deprotonation of [Mn(H2O)6]²⁺ in water to give [Mn(OH)(H2O)5]⁺ and H⁺ by r2SCAN-D4/SMD//B3LYP-D4 with no outer waters and a literature proton hydration energy (remark: the same calculation in ωB97M-V/SMD missed its lab check; the method's mean absolute error on like measurements is 4.0 log units) => ionisation constant pKa at 25 °C 9.2
full-Heusler SnNi2Lu, r2SCAN structure by HSE06 + Boltzmann transport with a constant relaxation time (remark: the same calculation in r2SCAN missed its lab check on Hall coefficients for a constant mean free path) => 295 K ordinary Hall coeff. (low field, − for electrons, + for holes) 3.83 ×10⁻¹⁰ m³/C
amorphous In-Ga-Zn oxide (In:Ga:Zn = 1:1:2), Zn atom (bonded to 4 O; 3.77 Å from the defect) at interstitial H (charge -1; as H on metal; nearest metals Zn at 1.7 Å, In at 1.9 Å, Zn at 3.2 Å, Ga at 3.3 Å and Ga at 3.3 Å) by LAK on r2SCAN geometries (remark: such values missed their lab check; a learned potential made the glass; usually not the lowest form at this charge) => ⁶⁷Zn NMR quadrupolar coupling parameter C_Q -24.0 MHz
aqueous hydrolysis of Si(OH)F2-OH at the Si–O linkage, 3 further explicit waters, in pure water, associative path by ωB97M-V/SMD//B3LYP-D4 (remark: this method missed its lab check) => relative Gibbs energy of the pre-reactive complex (25 °C, separated reactants as zero) 6.3 kJ/mol, Gibbs free energy of the first transition state (Si-O bond formation) relative to the separated reactants at 25 °C 24.6 kJ/mol, Gibbs free energy of the intermediate (adduct) relative to the separated reactants at 25 °C 16.7 kJ/mol, Gibbs free energy of TS2 (Si–O bond cleavage with 2 H transfers) relative to the separated reactants at 25 °C 68.8 kJ/mol, Gibbs energy ΔG of the post-reactive complex relative to the reactants at infinite separation (25 °C) 6.6 kJ/mol
the reaction CHCHC(CHC)CHC* → CCHC(CHC)CHC* + H* on Ni(111) by r2SCAN+rVV10//rev-vdW-DF2 (remark: not checked against measurements) => ΔE_rxn (species adsorbed separately) 0.12 eV
gaseous NbO, name: niobium monoxide by ωB97M-V without VV10//ωB97X-D3(BJ) => permanent electric dipole moment 3.70 D
TiAl3 [I4/mmm], self-supporting film (orientation (112), thickness 0.46 nm), D022 structure, 2 atomic layers by DFT (r2SCAN) (remark: this method missed its lab check on elements' work functions; magnetic here, unlike the bulk, perhaps spuriously) => electron work function 4.18 eV
the reaction SiF2I2* → SiF2I* + I* on Si-terminated tetragonal WSi2(112) by RPBE//rev-vdW-DF2 => transition-state energy relative to the gas-phase reactant 0.57 eV
gaseous WO2H⁻, singlet, anion of: hydridodioxotungsten by ωB97M-V//ωB97X-D3(BJ) (remark: a ground state's spin is unsure; spin-contaminated) => electronic energy of the triplet state with respect to the singlet state 0.00 eV
the reaction RuH(PF3)4* → Ru(PF3)4* + H* on Ru/Si-terminated CsCl-type RuSi(110) by rev-vdW-DF2 (remark: this method missed its lab check; only an estimate, as no saddle converged) => E_a from the adsorbed reactant 0.48 eV
interstitial nitrogen within the layer of free-standing single-layer 2H-MoTe2 by dielectric-dependent range-separated hybrid r2SCAN (remark: the same atoms are lower as another defect; such values missed their lab check) => donor level (+/0) above E_v 0.45 eV, donor level (+/0) below E_c 1.46 eV, absolute (+1/0) transition level (vacuum level = 0) -4.95 eV
the gas-phase dissociative ionization e⁻ + MoO2(NMe2) → MoO(NMe2)⁺ + O + 2 e⁻ by CCSD(T)//ωB97X-D3(BJ) (remark: not checked against measurements; some of this molecule's thresholds have a large triples correction) => thermochemical threshold E_th(0 K) 13.99 eV
surface step CCHCHCHC(C)O* + O* → CCHCHCC(C)O* + OH* on the (211) face of iridium by rev-vdW-DF2 (remark: this method missed its lab check) => E_a relative to separately adsorbed reactants 1.70 eV
a-InGaZnO (In:Ga:Zn = 3:1:2), Zn atom (bonded to 4 O; to 5 O without the defect; 3.26 Å from the defect) at interstitial H (charge -1; as a hydroxyl; nearest metals In at 2.7 Å, In at 2.8 Å, In at 2.8 Å, Ga at 2.9 Å and Zn at 3.3 Å) by DFT (r2SCAN) (remark: not checked against measurements; a learned potential made the glass; it may ionize in a larger cell; metals trap two of the electrons, and in HSE06 such forms are almost never as stable as charge +1; without the cell's charged background, about 0.2 eV higher per unit of positive charge; with the core hole its sign may differ) => Zn 1s binding energy shift without final-state effects, relative to the Zn average in the defect-free film -0.25 eV, initial-state ΔBE(Zn 1s) vs. the same atom without the defect 0.12 eV
Si2H6 adsorption on Ge(100)-2×1 with a single H on each atom of every dimer, coverage 0.78 per nm², intact by r2SCAN+rVV10 => surface deformation energy 0.01 eV, deformation energy of the adsorbate 0.05 eV, interaction energy of the deformed adsorbate and surface -0.43 eV, nonlocal vdW term of the adsorption energy -0.27 eV
breaking of the Y-O bond in a cluster model of Y2O3, Y(OH)F(H2O)-OY(OH)2(H2O), by HF with H3O⁺ participation in the aqueous phase, 3 further explicit waters, etchant at 1 mol/L, its parts already together, a path on which the metal first binds the new group by ωB97M-V/SMD//B3LYP-D4 (remark: this method missed its lab check; the change with temperature is unreliable; rough, as its top isn't a saddle; the metal has fewer neighbors than in many solids, so may react far more easily than its film; the metal may hold too few waters; ωB97M-V's barriers on metals are below measured ones; forms with a further bridge, which can be much lower, were left out) => largest free energy barrier at 80 °C measured from the reactants or any preceding minimum 54.8 kJ/mol, log10(k_Eyring/s⁻¹) per bond at 80 °C with 1 mol/L pre-associated etchant 4.8
H-terminated Si0.5Ge0.5(100)-(2×1) surface with one H per dimer atom, etch step (*Ge)2SiF2 + HF(g) → (*Ge)SiF3 + *GeH (HF breaking the Si-Ge back bond; once the site has reacted with 1 HF), at a site where one Si atom starts bonded to F at 1.60, F at 1.60, Ge at 2.37, Ge at 2.37 Å, 1.22 nm² cell by r2SCAN+rVV10 (remark: one random arrangement of the alloy) => interatomic Si-F distance in the activated complex (bond made by the reaction) 1.82 angstrom, interatomic Ge-H distance in the activated complex (bond made by the reaction) 1.85 angstrom, interatomic F-H distance in the activated complex (bond cleaved by the reaction) 1.14 angstrom, interatomic Si-Ge distance in the activated complex (bond cleaved by the reaction) 2.79 angstrom, ν_imag of the transition state (lower bound) 740 cm⁻¹
aqueous H2O2 oxidation of the Si–H bond in the SiGe model cluster SiH(GeH3)F–H, 3 further explicit waters, etchant at 1 mol/L, multistep oxidation by DLPNO-CCSD(T)/CBS//B3LYP-D4 plus ωB97M-V/SMD solvation (remark: this method missed its lab check; the change with temperature is unreliable) => log10(k_Eyring/s⁻¹) per bond at 80 °C with 1 mol/L etchant -4.6
(101) surface of α-cristobalite SiO2 with a single-silanol density of 4.9 nm⁻², Hf atom (in BCl3HHfO2; bonded to 2 O and 3 Cl, and to O of the surface) of the adsorbed product of the step B-O-H* + HfCl4 → B-O-HfCl3* + HCl (earlier: BCl3 binds at O-H and loses Cl as HCl, then H2O replaces the grafted group's Cl with OH, releasing HCl (twice)), coverage 0.61 per nm² by r2SCAN ΔSCF on r2SCAN+rVV10 geometries (remark: its lab check passed, but had no case like this; its calibration, in a metal, may not carry over; the product may have lower forms; less sure for a transition metal in a compound) => BE(Hf 4f7/2) relative to E_vac of the surface prior to adsorption (single-line experimental calibration) 22.97 eV
Rh2Si [Pnma], exchange of a host Si atom with a neighboring Si vacancy, 3.5 Å jump with fractional vector 0.45, -0.5, 0.21 by RPBE + a wind-force scattering model (remark: the same calculation in r2SCAN missed its lab check; its sign is often wrong in transition metals) => wind effective valence times resistivity, K, with the current parallel to the atomic jump (negative sign for a wind force along the electron flow) 106 μΩ cm
amorphous silicon oxycarbide with 9% C and no H (modelled as Si42C10O64), reaction Si-O + HF → Si-F + H-O of one molecule with one Si-O bond, at one 1.61 Å bond picked as typical, with the attacked Si bonded to 4 O, and the leaving O to 2 Si at an angle of 122° to the bond, with the molecule beside it, before it reacts by r2SCAN+rVV10 (remark: the glass is a bond-switching model) => separation between the Si under attack and the departing O 1.61 angstrom, Si–F distance (attacked atom to the molecule's F) 3.97 angstrom, distance between the attacking molecule's fluorine and the transferring hydrogen 0.95 angstrom, distance between the leaving O and the transferred H 3.57 angstrom
gas-phase reaction B(OtBu)3 → B(OH)(OtBu)2 + Me2C=CH2 by transition-state theory on r2SCAN-D4//PBE0-D3(BJ) (remark: not checked against measurements) => log10 k∞ (s⁻¹) at 200 °C -9.3, log10 k∞ (s⁻¹) at 300 °C -5.1, log10 k∞ (s⁻¹) at 400 °C -2.1
an O vacancy near the interface of monoclinic HfO2(001) on amorphous SiO2, 3.4 Å into the monoclinic HfO2 from interface 1, at a site bonded to 3 Hf by DFT (r2SCAN) (remark: one site in one model; the same calculation in HSE06 missed its lab check) => effective correlation energy U (negative for negative-U behavior), charge state -1 -0.23 eV
isolated Co adatom on one Pt layer pseudomorphic with Ru(0001) by RPBE (remark: not checked against measurements; the added element's arrangement is assumed) => surface migration energy by the hopping mechanism, easiest direction 0.090 eV